compound; case; functional; remark; result
gas-phase reaction TaCl3(OH)2 → TaCl2(OH)2 + Cl; -; a collision-limit estimate on r2SCAN-D4//PBE0-D3(BJ); not checked against measurements; "log10 of an upper bound on the high-pressure rate constant in s⁻¹ at 200 °C -27.2; log10 of an upper bound on the high-pressure rate constant in s⁻¹ at 300 °C -19.5; log10 of an upper bound on the high-pressure rate constant in s⁻¹ at 400 °C -14.0"
Hf-doped rutile TiO2 (5 Hf replacing Ti in 8 formula units); one quasi-random cell, stress-free, space group Imm2; DD-PBE0 on r2SCAN+rVV10 geometries; not checked against measurements; calculated VBM–CBM gap 4.30 eV
pristine NiAl (110) facet; "surface Ni atom (bonded to H, 6 Al and 4 Ni, and to Si of the adsorbate; level with the adsorbate-free surface's top heavy atom; one of 2 alike) beside intact adsorbed SiH3(NMe2), areal coverage of 1.08 per square nanometer"; r2SCAN on r2SCAN+rVV10 geometries; -; "net Bader charge of the nickel atom in the ground state -1.36 e; final-state Bader charge of Ni, including the core-hole charge -0.59 e"
amorphous HfO2 with 6.7 OH/nm²; "reaction O-[C3H9Si]* + MoCl5 → O-MoCl4* + [C3H9Si]Cl at a full inhibitor layer of (dimethylamino)trimethylsilane (bound by SiMe3(NMe2) + H* → SiC3H9* + C2H7N; 2.5 per nm²), less one molecule per cell,, surface cell area 1.19 nm², p = 10 Pa"; transition-state theory on rev-vdW-DF2//r2SCAN+rVV10; "not checked against measurements; one patch of a glass that a learned potential made; other bonds change too; with estimated vibrations"; log10 of the first-order rate constant for reaction of the adsorbed species, in s⁻¹, at 400 °C -3.4